[r2SCAN] Si₃Ge (P-4m2) doped with boron to 1.9×10²⁰ cm⁻³ (0.521% of the silicon sites), ordered alloy, periodic array of neutral dopants, site next to 4 Si, undoped r2SCAN lattice, site symmetry -42m, no SOC (remark: not checked against measurements; another form is close in energy, and other methods may prefer it): ε_v − ε_F for the undoped host with a jellium background at matched hole concentration = 0.124 eV
[LAK on r²SCAN+rVV10 geometries] 2H-MoS₂ (space group P63/mmc) doped with 2.3×10²¹ cm⁻³ titanium occupying 12.5% of the molybdenum sites, bulk layered compound, periodic impurities in the neutral charge state, lattice vectors from r2SCAN+rVV10 before doping, SOC off (remark: not checked against measurements): Fermi level depth below the valence band maximum (undoped host, rigid-band approximation, same hole concentration) = 0.895 eV, Fermi-level density of states N(E_F) for the same number of holes in rigid host bands = 1.8e+22 per eV per cm³